Pd9GaSn2 (space group I4mm), interstitial He | r2SCAN | excess volume of the cell with one added He atom over the pristine cell: 12.9 Å^3 | change in total magnetization of the cell upon insertion of one He atom: 0.00 μ_B